DFT results

| formula | space group | case | theory | remark | energy of formation [eV] |
|---|---|---|---|---|---|
| Sr-Au-Ga compound SrAu₆Ga₂ | C2/m | Va_Sr⁰ defect, 36-atom host supercell, chemical potentials taken from the elemental phases | r²SCAN+SOC | doubtful: it includes the strain energy of another functional's geometry | 3.81 |
| Sc4CSb2 | I4/mmm | neutral Sc vacancy (14-fold site), 35-atom cell, from the pure elements | DFT (PBEsol) | - | 2.20 |
| Pt-Pd compound Pt₂Pd₇ | P6̄2m | Va_Pt⁰ defect, Pd-rich limit, 27-atom supercell | DFT (PBEsol) | - | 1.61 |
| In3Sn | P4/mmm | neutral Sn vacancy, 32-atom cell, In-rich | r²SCAN+D3(BJ) | doubtful | 0.29 |